With LDA, we obtain for the neutral point defect V_Si (site 1 of 9) in Si (space group #11) (36-atom cell, from the pure elements) (remark: doubtful: it includes the strain energy of another functional's geometry) a defect formation energy of 2.26 eV.
Calculations on the point defect Ga_Sn in ScPt2Sn (space group #194) (1 in 8) with OFR2 (remark: doubtful: it includes the strain energy of another functional's geometry) yield an energy of substitution of -0.24 eV.
With LDA, we obtain for the (100) surface of AgCd2AlS4 (space group I-42m) (14.3 Å film) (remark: doubtful: it includes the strain energy of another functional's geometry) a surface energy γ of 0.79 J/m^2.
With M06-SX, we obtain for Cs2SnBr3ClI2 (space group #42) a computed energy band gap of 2.30 eV.